CrNb (110) surface in Pm3̄m, No. 221, 10.8 Å film | rVV10 | average DOS within approximately ±0.2 eV of the Fermi level: 1.197 states/eV per atom
Ta2NbAsP2 in Amm2, (010) surface, 5.0 Å film | vdW-DF | average DOS within approximately ±0.2 eV of the Fermi level: 0.558 states/eV per atom
Al₂Nb₂Ti₃ (0001) surface in R3̄m, No. 166, 20.0 Å film | DFT-r2SCAN | average DOS within approximately ±0.2 eV of the Fermi level: 1.113 states/eV per atom
WSi in P4/nmm, (001) surface, 11.2 Å film | DFT (LDA) | average DOS within approximately ±0.2 eV of the Fermi level: 0.824 states/eV per atom